First-principles data

According to r²SCAN0, cubic HoLuF6 (space group Fm-3m, cubic) has a theoretical density of 4.80 g/cc and a formation energy with respect to competing phases of 97 meV per atom.